DFT results

When a Ga atom (bonded to 4 O at 1.83 to 1.90 Å) in InGaZnO4 in a low-density amorphous state at 5.24 g/cm³ (pristine, quenched model 7) is calculated with DFT-r2SCAN (remark: such values missed their lab check; a learned potential made the glass), the quadrupole interaction constant C_Q of the ⁷¹Ga nucleus is -16.1 MHz and the EFG tensor asymmetry is 0.86.